First-principles data

Calculations on an O atom (bonded to 4 Zn; 2.97 Å from the defect) at interstitial H (charge -1; as a hydroxyl; nearest metals Zn at 2.4 Å, Ga at 2.4 Å, Zn at 2.5 Å, Zn at 2.7 Å and Zn at 2.7 Å) in amorphous gallium zinc oxide with an atomic Ga:Zn ratio of 1:5 with r2SCAN (remark: not checked against measurements; a learned potential made the glass; metals trap two of the electrons, and in HSE06 such forms are almost never as stable as charge +1; includes a lasting rearrangement of the glass; without the cell's charged background, about 0.2 eV higher per unit of positive charge; with the core hole its sign may differ) yield an O 1s binding energy shift in the initial-state approximation, relative to the O mean in the pristine film of 0.19 eV and an initial-state oxygen 1s core-electron binding energy minus that of the same atom without the defect of -0.06 eV. Calculations on a Zn atom (bonded to 4 O at 1.86 to 2.06 Å) in amorphous indium gallium zinc oxide with an atomic ratio of In:Ga:Zn = 4:1:1 (melt-quench model no. 7, without defects) with r²SCAN with semicore states (remark: such values missed their lab check; a learned potential made the glass) yield a ⁶⁷Zn C_Q of -22.6 MHz. With HSE06, we obtain for the complex formed by O-site Cl and Zr-site Ca (Cl_O–Ca_Zr) in m-zirconium dioxide (charge -2, spin 1/2, on the O site with 3 Zr at a mean 2.09 Å, about C1 symmetry, nucleus: Zr with 7 O at 2.07 to 2.29 Å, 3.11 Å from the atom with the most spin) a site spin magnetisation (Voronoi-cell integration) of 0.186 electrons, a s-projected spin magnetization within the atom's PAW sphere of 0.013 electrons, a l = 1 component of the spin population in the atom's PAW sphere of 0.001 electrons, a d-projected spin magnetization within the atom's PAW sphere of 0.129 electrons and a f-projected spin magnetization within the atom's PAW sphere of 0.001 electrons. With r²SCAN-D4/SMD//B3LYP-D4, we obtain for the oxidation of the Si-Si bond of Si(OH)₂-Si by H₂O₂ with F⁻ in water, on an edge of a ten-atom silicon cage capped with H as on a (100) face (cluster model) (nonconcerted oxidation, 3 additional explicit H₂O, 1 M preformed etchant complex) (remark: this method missed its lab check) a ΔG‡(25 °C, largest rise from reactants or any earlier minimum) of 40.6 kJ mol⁻¹ and a log10 of the per-bond transition state theory rate in s⁻¹ at 25 °C with 1 M preformed etchant complex of 5.7. Calculations on an O atom (bonded to 2 Zr at 2.17 to 2.28 Å, 1 Hf at 2.21 Å and 1 La at 2.54 Å; bonded to the added La; 4.0 Å into the orthorhombic Hf0.5Zr0.5O2 from the electrode's outer plane that the polarization points towards) at La on Hf's site (2.4 Å into the orthorhombic Hf0.5Zr0.5O2 from the electrode's outer plane that the polarization points towards) in a stack of W(001)/o-Hf₀.₅Zr₀.₅O₂/W(001) capacitor with LAK ΔSCF on r²SCAN geometries (remark: atoms' shifts narrowly missed their lab check; one small model of the interface; the shift's zero is unsure by a few tenths of an eV) yield an O 1s BE shift with respect to the mean pristine orthorhombic Hf₀.₅Zr₀.₅O₂ line between 3 and 5.5 Å from the metal of -0.22 eV. Calculations on an ordered monolayer of the phosphonic acid C6H7O3P (R-PO(OH)2 → RPO3H* + ½ H2, R = phenyl) on clean rhodium (111) surface (coverage 3.22 molecules nm⁻², 1 per surface cell) with optB88-vdW on rev-vdW-DF2 geometries (remark: this kind of calculation missed its lab check; such changes were mostly too negative; noisy by about 0.05 eV) yield a work function difference (coated minus uncoated) of -1.60 eV. With binary-encounter-Bethe (BEB) theory on G0W0 levels//ωB97X-D3(BJ), we obtain for gaseous PH2(OH) (name: hydroxyphosphine) (remark: this method missed its lab check) a total electron ionization (EI) cross-section maximum of 6.29 Å². With HSE06 ΔSCF on r²SCAN+rVV10 geometries, we obtain for an O atom (bonded to 2 O) of intact adsorbed O3 on pristine In₀.₅Ga₀.₅As (110) facet (coverage = 0.69/nm2) (remark: its lab check passed, but had no case like this; the alloy is an ordered stand-in; at best metastable, as a reacted form is lower; less sure, as electrons probably drifted into a level that the hole pulls down) an O 1s core ionization energy (relative to the vacuum level of the surface with no adsorbate, calibrated using one experimental peak) of 538.17 eV. Calculations on a CuInP₂S₆-type monolayer of CuYP₂Se₆ (in a form with the mobile ion in the middle plane, moved towards the phosphorus, on the polar form's lattice) with PBEsol (remark: not checked against measurements) yield an energy measured from the polar state of 8.17 meV per 10-atom cell. Calculations on the complex formed by an O-on-N antisite defect and a N-on-O antisite defect (O_N–N_O) in sinoite (disilicon dinitride oxide) (charge +1, spin 1/2, about C1 symmetry, nucleus: N with 3 Si at 1.72 Å, 2.68 Å from the atom with the most spin) with HSE06 yield a l = 1 component of the spin population in the atom's PAW sphere of 0.041 electrons. Calculations on Y interstitial in amorphous SiOCN with an H content of 11% (total cell charge +2, mean over cells of the lowest-energy site) with r2SCAN (remark: this method missed its lab check; the glass is a bond-switching model) yield a shortest Y–X distance (X = any atom) of 2.29 Å. Calculations on a surface Ru atom (bonded to 9 Ru, and to C and W of the adsorbate; level with the adsorbate-free surface's top heavy atom; one of 2 alike) beside the adsorbed product of the step W(CO)6 → W(CO)5* + CO* on bare Ru(0001) surface (coverage = 0.99/nm2) with PBEsol ΔSCF on r²SCAN+rVV10 geometries (remark: its lab check passed, but had no case like this; the product may have lower forms) yield a Ru 3d5/2 core-level binding energy relative to EF (calibrated against one experimental peak) of 279.73 eV and a Ru 3d5/2 relative binding energy (substrate line set to zero) of -0.26 eV. Calculations on an ordered monolayer of the carboxylic acid C12H22O2 (R-COOH → RCOO* + H*, R = undec-10-enyl, H* on a surface anion) on bare ZnO(101̄0) in the wurtzite structure (coverage 4.47 molecules nm⁻², 3 per surface cell) with rev-vdW-DF2 (remark: not checked against measurements) yield an energy of reaction per attached molecule starting from the unfunctionalised substrate and the gas (negative if downhill) of -2.76 eV and an areal reaction energy ΔE/A (uncoated surface and gas as reference, ΔE < 0 favorable) of -12.4 eV/nm². Calculations on gaseous Mg(vinyl)2 (name: divinylmagnesium) with G0W0@ωB97X-D3(BJ)//ωB97X-D3(BJ) (remark: not checked against measurements) yield a binding energy of the occupied level numbered 8 from the HOMO, degenerate sets counted once of 23.5 eV. With transition-state theory on RPBE, we obtain for a single Cu adatom on Ni(111) under 1.5% of biaxial tension (remark: not checked against measurements; only a scale, as the barrier is under 3 kT) a single-path hopping rate in the most favourable direction at 25 °C of 1.2e+11 s⁻¹, a single-path hopping rate in the most favourable direction at 100 °C of 2.1e+11 s⁻¹, a single-path hopping rate in the most favourable direction at 250 °C of 3.8e+11 s⁻¹ and a single-path hopping rate in the most favourable direction at 400 °C of 5.4e+11 s⁻¹. With PBEsol, we obtain for Co 2-mer on clean Ge(100) reconstructed p(2×2) with buckled dimers (lowest-energy motif found, surface reactions not excluded) (remark: the same calculation in r2SCAN+rVV10 missed its lab check; may include a change of the surface itself; an atom lies within the surface; it reacts with the surface, and a lower structure may well be missing) a binding energy per atom relative to isolated adatoms (positive = bound) of -0.08 eV. With rev-vdW-DF2, we obtain for SiHCl₂* on TaSi₂(101̄2) (Si-terminated) with 6.5 I per nm² pre-adsorbed (1.53 nm² surface supercell) (remark: this method missed its lab check on clean surfaces; the surface itself rearranges; the layer rearranges into a higher form than its reference, and a lower one may exist; an adsorbed state may be short-lived; the search may have missed a lower arrangement of the layer) an E_form (ref. HCl(g), SiH₄(g), H₂(g)) of -1.14 eV and an E_ads − E_ads(clean surface), positive if weaker of 1.32 eV. With DD-PBE0 on HSE06 geometries, we obtain for a Si-on-C antisite defect (Si_C) in zinc blende silicon carbide (3C polytype, charge +1, spin 1/2, about Cs symmetry, nucleus: Si with 4 Si at 2.16 to 2.24 Å, part of the defect and with the most spin) (remark: the isotropic part lacks core polarization) an A_iso(²⁹Si) of -2.24 MHz and a b(²⁹Si) (A∥ = a + 2b) of -40.1 MHz. With r2SCAN, we obtain for Br at a vacancy trap on the Si sublattice of trimolybdenum silicide (Mo₃Si) (space group Pm3̄n) (relative to the defect-free crystal, Br adjacent to 12 Mo, HBr as Br source and H₂ as by-product, pure Si as reservoir for the removed Si) (remark: not checked against measurements) a dissolution energy neglecting zero-point vibrations of 6.13 eV and a dissolution energy including zero-point vibrational energy of 6.12 eV. With finite-field PBEsol, we obtain for those unreacted O-H bonds that were held in place (5 per cell) around the step O-MoCl4* + H2O → O-MoCl3(OH)* + HCl (earlier: MoCl5 binds at O-H and loses Cl as HCl) on Q³ α-cristobalite SiO₂(101) surface (4.9 SiOH nm⁻²) (1.6 nm² supercell) (remark: not checked against measurements; each bond is taken as a local mode) a pre-reaction IR intensity summed over their stretching modes, with the field perpendicular to the surface of 158 km/mol. Calculations on the reaction NiCp(NO)* → Ni(NO)* + (Cp)* on Ni/Si-terminated NiSi(111) precovered with 2.6 H per nm² (1.16 nm² surface supercell) with harmonic transition-state theory on r²SCAN+rVV10//rev-vdW-DF2 (remark: the same calculation in rev-vdW-DF2 missed its lab check on clean surfaces' barriers; DFT didn't follow the whole path; may be too fast, as any rise to the separated fragments isn't counted) yield a log₁₀ of the forward rate constant kf (s⁻¹) at 200 °C of 0.5, a log₁₀ of the forward rate constant kf (s⁻¹) at 300 °C of 2.6, a log₁₀ of the forward rate constant kf (s⁻¹) at 400 °C of 4.2 and a log₁₀ of the reaction probability per gas-surface collision at 300 °C, without blocking by the layer of 0.0. With rev-vdW-DF2//r²SCAN+rVV10, we obtain for the removal of one surface atom as Ir(g) on F-covered Ir(100) at a coverage of 10.2 F atoms/nm², starting from the clean surface (surface unit cell of 1.18 nm²) (remark: not checked against measurements; an upper bound) a ΔE_rem (minimum over sites found, any ligands supplied by the surface) of 7.64 eV. Calculations on the reaction H(g) → H(surface) on H-covered Mo(100) at a coverage of 20.2 H atoms/nm², starting from the clean surface (surface unit cell of 0.79 nm²) with r²SCAN+rVV10 (remark: this method missed its lab check; r2SCAN+rVV10's magnetism here may be an artefact) yield a ΔEr averaged over coverage from 0 to this value of -3.03 eV. Calculations on the aqueous cleavage of the In-N bond of In(OH)2(H2O)-NHIn(OH)2(H2O) (a cluster model of InN) by HF with H3O⁺ (3 further explicit waters, etchant at 1 mol/L, its parts already together, a path on which the metal first binds the new group) with PBE0-D3(BJ)/SMD//B3LYP-D4 (remark: this method missed its lab check; the metal has fewer neighbors than in many solids, so may react far more easily than its film; the metal may hold too few waters; ωB97M-V's barriers on metals are below measured ones; forms with a further bridge, which can be much lower, were left out) yield a log10 of the per-bond transition state theory rate in s⁻¹ at 25 °C with 1 M preformed etchant complex of 1.3.